According to scalar-relativistic Hartree-Fock, the isolated neutral Mg–Au diatomic system (lowest state found, referenced to the free atoms) (remark: not checked against measurements) has an energy relative to the separated atoms at R = 0.6 Å of 784.0 eV, an energy relative to the separated atoms at R = 0.7 Å of 463.9 eV, an energy relative to the separated atoms at R = 0.8 Å of 287.2 eV, an energy relative to the separated atoms at R = 0.9 Å of 182.8 eV, an energy relative to the separated atoms at R = 1 Å of 118.5 eV and an energy relative to the separated atoms at R = 1.1 Å of 76.68 eV.